Calculated properties

1. lanthanum- and gallium-doped Pca2_1 Hf0.5Zr0.5O2 with the two dopants on 3.12% and 3.12% of the cation sites respectively and 1.56% of the O sites vacant for charge compensation, stress-free, Hf15Zr15LaGaO63 SQS supercell, one configuration: HSE06 (remark: not checked against measurements) Hill bulk modulus, BH 197 GPa, Hill shear modulus, GH 105 GPa
2. polar orthorhombic HfO2 (space group 29) with cation-site Fe at 12.5% and compensating O vacancies on 3.12% of the O sublattice, stress-free, Hf28Fe4O62 SQS supercell, one configuration: r²SCAN (remark: not checked against measurements) Hill bulk modulus, BH 184 GPa, Hill shear modulus, GH 89 GPa
3. monoclinic (P21/c) Hf0.5Zr0.5O2 with Sr on 9.38% of the cation sites and compensating vacancies on 4.69% of the O sites, stress-free, one quasi-random Zr15Hf14Sr3O61 cell: r2SCAN+rVV10 (remark: not checked against measurements) Hill bulk modulus, BH 143 GPa, Hill shear modulus, GH 66 GPa
4. P42/nmc tetragonal ZrO2 containing 12.5% indium and 12.5% tantalum on the metal sites, stress-free, Zr24In4Ta4O64 SQS supercell, one configuration: r2SCAN+rVV10 (remark: not checked against measurements) Hill bulk modulus, BH 169 GPa, Hill shear modulus, GH 55 GPa
5. m-ZrO2 (P21/c) with Si on 6.25% of cation sites, layered dopant ordering in contiguous cation planes normal to the polar-phase c axis, Zr30Si2O64 supercell, cell shape and volume relaxed to zero stress: r2SCAN+rVV10 (remark: not checked against measurements; the monoclinic phase is strongly distorted) Hill bulk modulus, BH 183 GPa, Hill shear modulus, GH 82 GPa
6. polar orthorhombic (Pca21) ZrO2 with Mg on 3.12% of the cation sites and Nb on 6.25% of the cation sites, stress-free, one quasi-random Zr29Nb2MgO64 cell: HSE06 (remark: not checked against measurements) Hill bulk modulus, BH 194 GPa, Hill shear modulus, GH 104 GPa
7. polar orthorhombic (Pca21) Hf0.5Zr0.5O2 with Lu on 12.5% of the cation sites and Ta on 12.5% of the cation sites, stress-free, one quasi-random Hf12Zr12Lu4Ta4O64 cell: r2SCAN+rVV10 (remark: not checked against measurements) Hill bulk modulus, BH 210 GPa, Hill shear modulus, GH 111 GPa
8. polar orthorhombic ZrO2 (space group 29) with cation-site Pb at 3.12% and compensating O vacancies on 1.56% of the O sublattice, stress-free, Zr31PbO63 SQS supercell, one configuration: r2SCAN+rVV10 (remark: not checked against measurements) Hill bulk modulus, BH 197 GPa, Hill shear modulus, GH 103 GPa
9. tetragonal (P42/nmc) ZrO2 with Fe on 12.5% of the cation sites and compensating vacancies on 3.12% of the O sites, stress-free, one quasi-random Zr28Fe4O62 cell: r2SCAN+rVV10 (remark: not checked against measurements; the tetragonal cell is distorted, and is tetragonal only on average) Hill bulk modulus, BH 204 GPa, Hill shear modulus, GH 80 GPa
10. polar orthorhombic (Pca21) ZrO2 with Gd on 3.12% of the cation sites, Ga on 3.12% of the cation sites and compensating vacancies on 1.56% of the O sites, stress-free, one quasi-random Zr30GdGaO63 cell: PBEsol (remark: not checked against measurements) Hill bulk modulus, BH 202 GPa, Hill shear modulus, GH 91 GPa
11. gadolinium- and titanium-doped Pca2_1 HfO2 with the two dopants on 12.5% and 6.25% of the cation sites respectively and 3.12% of the O sites vacant for charge compensation, stress-free, Hf26Gd4Ti2O62 SQS supercell, one configuration: r2SCAN+rVV10 (remark: not checked against measurements; the polar phase is strongly distorted) Hill bulk modulus, BH 216 GPa, Hill shear modulus, GH 96 GPa
12. polar orthorhombic (Pca21) HfO2 with Er on 18.8% of the cation sites and compensating vacancies on 4.69% of the O sites, stress-free, one quasi-random Hf26Er6O61 cell: PBEsol (remark: not checked against measurements; the polar phase is strongly distorted) Hill bulk modulus, BH 200 GPa, Hill shear modulus, GH 85 GPa
13. polar orthorhombic (Pca21) HfO2 with La on 6.25% of the cation sites, Si on 3.12% of the cation sites and compensating vacancies on 1.56% of the O sites, stress-free, one quasi-random Hf29La2SiO63 cell: r²SCAN (remark: not checked against measurements; a more distorted form of the stress-free polar phase is lower) Hill bulk modulus, BH 199 GPa, Hill shear modulus, GH 96 GPa
14. polar orthorhombic (Pca21) HfO2 with Lu on 18.8% of the cation sites and compensating vacancies on 4.69% of the O sites, stress-free, one quasi-random Hf26Lu6O61 cell: r²SCAN (remark: not checked against measurements; the polar phase is strongly distorted; a more distorted form of the stress-free polar phase is lower) Hill bulk modulus, BH 206 GPa, Hill shear modulus, GH 88 GPa
15. monoclinic (P21/c) HfO2 with Si on 6.25% of the cation sites, with the dopants filling adjacent cation planes in turn, normal to the polar phase's b axis, stress-free, Hf30Si2O64 cell: r2SCAN+rVV10 (remark: not checked against measurements) Hill bulk modulus, BH 221 GPa, Hill shear modulus, GH 96 GPa
16. ZrO2:(Y,F) in the polar Pca2₁ phase, 12.5% cation-site Y and 6.25% anion-site F, stress-free, Zr28Y4O60F4 SQS supercell, one configuration: r²SCAN (remark: not checked against measurements) Hill bulk modulus, BH 199 GPa, Hill shear modulus, GH 97 GPa